{"compound": "wurtzite SiGe", "space_group": "P63mc", "system": "+2% biaxial strain in the (0001) plane", "method": "DFT (PBEsol)", "V/N [Å3/atom]": 21.9}